Simulation summary

monoclinic IGZO (InGaZnO4) in P2/m, Hf atom occupying an In lattice site neighboring a vacant Zn site (HfIn–VZn), Ga and Zn ordered in rows, charge 0, spin 1/2, on the In site with 6 O at a mean 2.19 Å, about C1 symmetry, nucleus: In with 6 O at 2.11 to 2.24 Å, 4.75 Å from the atom with the most spin / DD-PBE0 on HSE06 geometries (remark: this charge is never the stable one; the sign means little, as η is near 1) / CQ(¹¹⁵In) 176 MHz
bixbyite indium sesquioxide in Ia-3, Ti atom occupying an In lattice site neighboring a vacant In site (TiIn–VIn), charge -1, spin 1/2, on the In site with 6 O at a mean 2.18 Å and the In site with 6 O at a mean 2.19 Å, about C1 symmetry, nucleus: In with 6 O at 2.16 to 2.20 Å, 2.2 Å from the atom with the most spin / DD-PBE0 on HSE06 geometries (remark: this charge is never the stable one) / CQ(¹¹⁵In) 169 MHz / Voronoi spin population of the atom -0.006 electrons